DFT results

## 2H-aluminium nitride, Se_N, direction-averaged, q = +1, n_def = 1e20 cm⁻³, carrier-phonon scattering not included
HSE06 (partly with r2SCAN force constants) + T-matrix and Boltzmann transport results
remark: the same calculation in r2SCAN missed its lab check on dopants that give free carriers; the defect's scattering is probably a little low
phonon thermal conductivity at 300 K with defect-induced force-constant changes but no mass difference: 203 W m-1 K-1

## cubic gallium monoarsenide, Liᵢ, +1 charge state, excluding phonon scattering by free carriers
r2SCAN + T-matrix and Boltzmann transport results
remark: this method missed its lab check on dopants that give free carriers; the defect's scattering is probably a little low
κ_ph (T = 300 K, n_def = 1 × 10¹⁷ cm⁻³): 42.6 W m-1 K-1
lattice thermal conductivity at 300 K for a defect concentration of 1 × 10¹⁸ cm⁻³: 42.5 W m-1 K-1
300 K lattice thermal conductivity at a defect density of 1E19 cm-3: 41.5 W m-1 K-1
phonon thermal conductivity at 300 K and a defect density of 1 × 10²⁰ cm⁻³: 35.6 W m-1 K-1
phonon heat conductivity for 1 × 10²¹ defects per cubic centimeter at 300 K: 22.3 W m-1 K-1

## 3C-SiC (F-43m), interstitial Fe, charge +2, no free-carrier scattering, 1e20 defects/cm³
r2SCAN + T-matrix and Boltzmann transport results
remark: this method missed its lab check on dopants that give free carriers; the defect's scattering is probably a little low; may not be converged in the phonon mesh
lattice thermal conductivity κ_L at 300 K for a boundary mean free path of 20 nm: 28.7 W m-1 K-1
lattice thermal conductivity κ_L at 300 K for a boundary mean free path of 100 nm: 64.0 W m-1 K-1
lattice thermal conductivity κ_L at 300 K for a boundary mean free path of 1000 nm: 120 W m-1 K-1

## wurtzite beryllium monoxide (P6₃mc, hexagonal), Ge_Be, direction-averaged, q = +2, n_def = 1e20 cm⁻³, carrier-phonon scattering not included
r2SCAN + T-matrix and Boltzmann transport results
remark: this method missed its lab check on dopants that give free carriers; the defect's scattering is probably a little low
phonon thermal conductivity at 300 K with defect-induced force-constant changes but no mass difference: 220 W m-1 K-1

## beta-gallium sesquioxide, Sb_Ga, oct. Ga site, uncharged, defect conc. 1E20/cm³, cell edges a > c > b
r2SCAN + T-matrix and Boltzmann transport results
remark: this method missed its lab check
κ_L along a at 300 K: 10.1 W m-1 K-1
lattice contribution to the thermal conductivity along [010] at 300 K: 16.8 W m-1 K-1
lattice contribution to the thermal conductivity normal to both the a and b axes at 300 K: 13.4 W m-1 K-1

## wurtzite ZnO (P63mc), Cd on Zn's site, neutral, 1e20 defects/cm³, averaged over directions
HSE06 (partly with r2SCAN force constants) + T-matrix and Boltzmann transport results
remark: the same calculation in r2SCAN missed its lab check
κ_L (300 K, defect mass perturbation only): 46.7 W m-1 K-1
phonon thermal conductivity at 300 K with defect-induced force-constant changes but no mass difference: 47.2 W m-1 K-1

## α-aluminum(III) oxide (R3̄c, rhombohedral), Cl_O, direction-averaged, defect charge +1, carrier-phonon scattering not included
PBEsol (partly with r2SCAN force constants) + T-matrix and Boltzmann transport results
remark: the same calculation in r2SCAN missed its lab check on dopants that give free carriers; the defect's scattering is probably a little low
κ_ph (T = 300 K, n_def = 1 × 10¹⁷ cm⁻³): 36.5 W m-1 K-1
lattice thermal conductivity at 300 K for a defect concentration of 1 × 10¹⁸ cm⁻³: 36.4 W m-1 K-1
300 K lattice thermal conductivity at a defect density of 1E19 cm-3: 35.8 W m-1 K-1
phonon thermal conductivity at 300 K and a defect density of 1 × 10²⁰ cm⁻³: 31.4 W m-1 K-1
phonon heat conductivity for 1 × 10²¹ defects per cubic centimeter at 300 K: 19.7 W m-1 K-1

## zinc-blende boron monoarsenide, P_B, neutral, defect concentration 1 × 10²⁰ cm⁻³
r2SCAN + T-matrix and Boltzmann transport results
remark: this method missed its lab check; rough, as its electronic state depends on the k-points
lattice thermal conductivity κ_L at 300 K for a boundary mean free path of 20 nm: 17.0 W m-1 K-1
lattice thermal conductivity κ_L at 300 K for a boundary mean free path of 100 nm: 38.7 W m-1 K-1
lattice thermal conductivity κ_L at 300 K for a boundary mean free path of 1000 nm: 60.6 W m-1 K-1